[r²SCAN] fluorinated monoclinic HfO2(-111) surface with 18.3 F atoms per nm², recoil ejection of F from the surface, outermost F atom held by 1 F-Hf bond to the surface, recoil direction 50° from the outward normal with random open azimuth, 1.31 nm² cell, 0 K: F–Hf distance (bond to the surface, before recoil) = 1.88 Å, q(F) of the kicked atom (Bader partitioning, before recoil) = -0.64 e, pre-recoil average Bader net charge of the hafnium atoms bonded to it = 2.73 e
[CCSD(T)//ωB97X-D3(BJ)] gas-phase dissociation TiF4(NCMe) → TiF4 + MeCN, NCMe: acetonitrile (remark: not checked against measurements; some of this molecule's thresholds have a large triples correction): bond strength (BDE, 0 K) = 0.58 eV
[HSE] MgO, missing magnesium atom (VMg), total magnetization (μB): 3 for q = +1, 2 for q = 0 (remark: such values missed their lab check): effective vibrational energy ħΩ of the charge +1 state along the +1/0 configuration coordinate = 49 meV, Franck–Condon shift dFC in charge state 0, from the geometry of charge state +1 = 0.97 eV, dimensionless Huang–Rhys coupling constant S for the defect relaxing in charge state 0 from its charge +1 geometry = 14, effective vibrational energy ħΩ of the charge 0 state along the +1/0 configuration coordinate = 59 meV, PL band width W(0 K) for electron capture by the +1 state = 0.55 eV
[PBEsol on r2SCAN geometries] ScAl [#221], molybdenum-on-aluminum substitution (MoAl), chemical-potential range limited by precipitation of the pure elements or by vacancies forming spontaneously, without other compounds as competing phases (remark: not checked against measurements): heat of solution of bulk molybdenum at the Sc-rich limit = -0.73 eV, heat of solution of bulk molybdenum at the Al-rich limit = 0.21 eV
[r²SCAN] 2H-WS2 [#194], carbon-on-sulfur substitution (CS), 2H polytype, at the measured lattice, charge -2, C3v symmetry, local vibrational mode: the highest of 3, 2-fold degenerate: harmonic vibrational wavenumber = 641 cm^-1, ω_harm (reduced displacement set for functional comparison) = 647 cm^-1, harmonic wavenumber ν̃ with the defect's carbon-12 atom replaced by carbon-13 = 617 cm^-1
[PBEsol ΔSCF on r2SCAN geometries] MIM structure with a monoclinic ZrO2(010) dielectric, TiN(001) electrodes and 5.5 × 10¹⁴ cm⁻² of excess O, added O atom (bonded to 1 Ti at 1.75 Å and 2 Zr at 2.30 to 2.38 Å; 2.5 Å into the monoclinic ZrO2(010) from the electrode's outer plane) at interstitial O (2.5 Å into the monoclinic ZrO2(010) from the electrode's outer plane) in a stack (remark: atoms' shifts narrowly missed their lab check; one small model of the interface; includes a wider rearrangement of the stack; atoms move off their sites; the oxide's binding energies are probably too high): O 1s CEBE (zero at EF, scale calibrated to one measured line) = 529.83 eV
[HSE] low quartz (SiO2), fluorine-on-oxygen substitution next to a zirconium-on-silicon substitution (FO–ZrSi), charge 0, spin 1/2, about C1 symmetry, nucleus: Zr with 3 O at 1.92 to 1.95 Å and 1 F at 2.24 Å, part of the defect and with the most spin (remark: hardly checked against measurements for such a metal; this charge is never the stable one; much of the isotropic part may be the PAW potential's error; the isotropic part is numerically unsure by about 3 MHz; the orbital term is left out, and may be large; the isotropic part lacks core polarization): isotropic component of the ⁹¹Zr hyperfine tensor = -344 MHz
[RPBE//rev-vdW-DF2] the reaction Al(CH3)F* → Al(CH3)* + F* on Al-terminated D023-ZrAl3(110): transition-state energy relative to the adsorbed reactant = 0.38 eV
[r2SCAN+rVV10] Mn-doped layered hexagonal ZnO (8.33% of cation sites, layers held flat), cell and ions relaxed to zero stress, single Zn44Mn4O48 SQS cell (remark: not checked against measurements): lattice parameter a = 3.428 Å, unit-cell parameter c = 4.446 Å
[r²SCAN] GaSb [#216], Ga-site Be in the core of the 90° Ga-core Shockley partial, Burgers vector 1/6⟨112⟩, line along ⟨110⟩, glide plane (111), core structure: glide set, with the double-period reconstruction, one defect per 17.3 Å of line (remark: not checked against measurements; includes the potential of a charged line, which depends on the cell): ε(+1/-1) − E_VBM,bulk at the core = 0.13 eV
[HISS] ordered Hf0.5Zr0.5O2 [#7], carbon-on-oxygen substitution next to a hydrogen interstitial defect (C_O–H_i), on the O sublattice with 2 Hf and 1 Zr neighbours, average bond length 2.11 Å, total magnetization 1 μB for q = 0 and 0 μB for q = -1, in a metastable structure at q = -1 (remark: one charge is never the lowest (negative U); the host also self-traps holes; such values missed their lab check): vertical emission energy for radiative hole capture at charge state -1 = 2.27 eV, E_opt (vertical), hole photoionization to the valence band from charge 0 = 4.67 eV
[r²SCAN] W [#229], substitutional bismuth (BiW): Bi Bader charge = -0.25 e, atomic magnetic moment of bismuth = 0 μ_B, trace of the relaxation volume tensor = 6.6 Å³, nearest Bi–W separation = 2.83 Å
[DD-RSH-CAM] orthorhombic Sb2Se3 [Pnma], Bi on Se's site, on the 4c site with 3 Sb neighbours at a mean 2.87 Å (remark: a lower state may be missing; this method missed its lab check): most positive thermodynamically stable charge state = 1 e
[harmonic transition-state theory on optB88-vdW//rev-vdW-DF2] Al(CH3)3(a) → Al(CH3)2(a) + CH3(a), RuAl(110), Al/Ru termination (remark: the same calculation in rev-vdW-DF2 missed its lab check on barriers; further bonds break past the saddle): decadic logarithm of the forward rate coefficient in s⁻¹ at 200 °C = 11.2, decadic logarithm of the forward rate coefficient in s⁻¹ at 300 °C = 11.4, decadic logarithm of the forward rate coefficient in s⁻¹ at 400 °C = 11.5, log10 of the reverse rate constant in s⁻¹ at 300 °C, per site at unit coverages = 8.4, log10 of the probability of reaction per surface impingement from the gas at 300 °C = 0.0
[TASK] substitutional carbon (C_O) near the interface in an amorphous SiO2-on-InGaZnO4 stack, both layers amorphous, 2.5 Å into the a-InGaZnO4 from interface 2 (remark: one site in one model; shallow levels aren't counted; includes a wider rearrangement of the stack; its depth differs with its charge): stable charge state at the VBM of amorphous InGaZnO4 = 6 e, equilibrium charge state at EF = EC in a-InGaZnO4 = -2 e
[r2SCAN+rVV10] H-terminated InN(0001) apart from the reaction site, reaction SiH2(g) + NH2* → NH(SiH3)* (insertion in a surface bond) at a surface In atom, fractional H surface coverage 0.75, In-H at a neighbouring site, slab supercell with 1.30 nm² surface area per side (remark: a structure isn't fully relaxed; the surface rearranged as it relaxed): zero-point vibrational energy (ZPVE) correction to the TS energy, relative to the separated reactants = -0.05 eV, zero-point correction to E_ads before reaction = 0.20 eV, ZPE contribution to the overall reaction energy, from the separated reactants to the product = 0.06 eV
[DD-PBE0 on HSE06 geometries] c-BN, silicon-on-boron substitution next to a hydrogen interstitial defect (Si_B–H_i), charge +1, spin 1/2, about C3v symmetry, nucleus: N with 3 B at 1.56 to 1.59 Å and 1 Si at 1.70 Å, 1.97 Å from the atom with the most spin, mean of 3 alike (remark: this charge is never the stable one): ¹⁴N Fermi contact hyperfine constant = 14.6 MHz, dipolar hyperfine coupling T of ¹⁴N (A∥ = A_iso + 2T) = 3.43 MHz, ¹⁴N quadrupole coupling constant e²qQ/h = -0.59 MHz, Voronoi atomic spin population ρ = 0.054 electrons
[RPBE//rev-vdW-DF2] reaction SiH3CH3* → SiH2CH3* + H* on Si-terminated MnP-type RhSi(011) (axes b < a < c) precovered with 8.8 CH3 per nm², simulation cell of 1.58 nm² in the surface plane (remark: the layer has a lower arrangement that the search missed; the barrier may be too high, as the path starts above the reactants' lowest state; counts from the reactant's rearranged layer; the top may be too high, as its layer is in a higher form than the reactant's; the search may have missed a lower arrangement of the layer; it binds differently on the clean surface): change in apparent activation energy relative to the clean surface, both measured from the gas phase = 2.12 eV
[B2GP-PLYP-D3(BJ)//ωB97X-D3(BJ)] gaseous V(NHMe)4, name: tetrakis(methylamido)vanadium (remark: not checked against measurements; spin-contaminated): vertical detachment energy (VDE) of the anion = 0.69 eV
[LAK on r2SCAN geometries] C-doped AlP (F-43m, 6.25% of P sites substituted, 1.5×10²¹ cm⁻³), regularly spaced neutral dopants, constrained to the pristine r2SCAN cell, no SO coupling (remark: the same calculation in HSE06 missed its lab check): m*_opt (holes) = 0.706 m0, bare free-carrier plasmon energy = 1.72 eV
[r2SCAN-D4//ωB97X-D3(BJ)] vapor-phase ligand metathesis of HfHF3 with AlH3 giving HfH2F2 and AlH2F (remark: not checked against measurements): ΔrH(298 K) = 47.0 kJ/mol
[r2SCAN on HSE06 geometries] alpha-Al2O3, chlorine-on-oxygen substitution next to a gallium-on-aluminum substitution (ClO–GaAl), charge +2, spin 1/2, about C1 symmetry, nucleus: O with 3 Al at 1.87 to 2.04 Å and 1 Ga at 2.11 Å, 2.64 Å from the atom with the most spin: Voronoi atomic spin population ρ = 0.033 electrons
[B3LYP-D4/C-PCM] first transition state in the aqueous cleavage of the Ge-Si bond of GeH2-Si on an edge of a ten-atom cage cut from silicon and capped with H, as on a (100) face, with Si elsewhere (a cluster model of SiGe) by F⁻, 3 further explicit waters, etchant at 1 mol/L, direct path with no adduct; at this point: Ge-F forms, Ge-O forms and Ge-Si breaks: Ge(central)–Si(leaving) bond length = 4.143 Å, imaginary frequency magnitude = 55 cm^-1
[transition-state theory with Eckart tunneling on CCSD(T)//ωB97X-D3(BJ)] gas-phase oxidative addition Rh(C2H4)Cp + HF → RhH(C2H4)CpF (remark: the same calculation in ωB97M-V missed its lab check on rates; may be far slower at low pressure; its basis overbinds saddles with such heavy atoms, so the barrier is probably too low): common logarithm of the high-pressure limiting rate coefficient in cm³ molecule⁻¹ s⁻¹ at 100 °C = -16.5, common logarithm of the high-pressure limiting rate coefficient in cm³ molecule⁻¹ s⁻¹ at 200 °C = -15.8, common logarithm of the high-pressure limiting rate coefficient in cm³ molecule⁻¹ s⁻¹ at 300 °C = -15.3, common logarithm of the high-pressure limiting rate coefficient in cm³ molecule⁻¹ s⁻¹ at 400 °C = -14.9
[r²SCAN] C vacancy with added 2 H near the interface of SiO2 on the polar faces of 4H-SiC, interface 1 (SiO2 on the silicon face, (0001), of 4H-SiC), 3.8 Å into the 4H-SiC (remark: one site in one model; the same calculation in HSE06 missed its lab check): position of the +2/+1 charge transition level relative to the valence-band maximum of 4H-SiC = 0.96 eV, position of the +1/0 charge transition level relative to the valence-band maximum of 4H-SiC = 1.24 eV, position of the 0/-2 charge transition level relative to the valence-band maximum of 4H-SiC = 2.51 eV
[HSE] interstitial O near the interface of amorphous HfO2 on amorphous InGa3Zn2O8, 0.0 Å into the amorphous HfO2 from interface 2, bonded to 2 O at charge +2, bonded to 2 Hf + 1 In + 1 Zn at charge -2 (remark: one site in one model; the defect moves or rebonds away from this site): net spin magnetic moment in charge state -2 = 0.00 μ_B, nearest-neighbour distance of the O atom (O–Zn), q = -2 = 1.969 Å, partial charge of the oxygen atom from intrinsic atomic orbitals, charge state -2 = -0.93 e
[HSE] Ge, substitutional gallium next to a vacancy (GaGe–VGe), at the measured lattice, charge -2, spin 1/2, about Cs symmetry, nucleus: Ge with 4 Ge at 2.45 to 2.51 Å, 4.47 Å from the atom with the most spin, mean of 2 alike (remark: probably depends on the cell's size; sensitive to the k-mesh; the isotropic part lacks core polarization): ⁷³Ge isotropic HF parameter a = -4.62 MHz, anisotropic ⁷³Ge hyperfine coupling constant b (A∥ = a + 2b) = -0.78 MHz
[PBE0-D3(BJ)//ωB97X-D3(BJ)] WCl5···PH3 precursor complex on the gas-phase protolysis pathway to W(PH2)Cl4 + HCl, multiplicity = 2 (remark: not checked against measurements; strong spin-orbit coupling is left out): enthalpy change from the free reactants at 298 K = -78.4 kJ/mol
[r²SCAN] F-43m InAs containing 5.6×10²⁰ cm⁻³ of N_As defects (3.12% of As sites), periodic doping, neutral charge state, lattice vectors held at pristine r2SCAN+rVV10 values, SOC off (remark: not checked against measurements; the doped cell's gap is inverted; the doped cell is a semimetal): energy of the lowest split conduction-band-edge level in the doped crystal relative to the undoped edge = -0.304 eV, CB-edge spectral weight in the lowest split level = 84 %, shift of the second-lowest split CBM level upon doping = 0.886 eV, spectral weight of the second-lowest CBM-derived level = 11 %
[r²SCAN] a-GaZnO (Ga:Zn = 1:5), Zn atom (bonded to 4 O and 1 H; to 4 O without the defect; 2.24 Å from the defect) at interstitial H (charge -1; as H on metal; nearest metals Zn at 1.7 Å, Ga at 1.8 Å, Zn at 2.2 Å, Zn at 3.0 Å and Zn at 3.1 Å) (remark: such values missed their lab check; a learned potential made the glass; usually not the lowest form at this charge; the sign means little, as η is near 1): ⁶⁷Zn NQCC (C_Q) = 18.3 MHz, electric-field-gradient (EFG) asymmetry η = 0.95
[r2SCAN+rVV10 on rev-vdW-DF2 geometries] clean monoclinic ZrO2(001), ordered monolayer of the amine C8H19N (R-NH2 → RNH2*, R = octyl), 3.73 molecules per square nanometre, with 1 in the computational cell (remark: this kind of calculation missed its lab check; such changes were mostly too negative; the surface may rebuild to a lower form): coating-induced work function change Δφ from the vacuum level shift under flat-band conditions = -2.35 eV
[rev-vdW-DF2] reaction Cu(dmap)2* → Cu(CH3N(CH2)CH2CH(CH3)O)(dmap)* + H* on Al/Cu-terminated θ-CuAl2(101), dmap: 1-dimethylamino-2-propoxide (remark: it probably has a faster way to split): d(C–H) at the transition state for the bond being cleaved = 1.60 Å, transition-state imaginary-mode wavenumber with immobile slab atoms, sign dropped = 905 cm^-1, total net Bader charge of the adsorbed species in the TS geometry = -1.99 e, ZPE correction to the forward barrier = -0.20 eV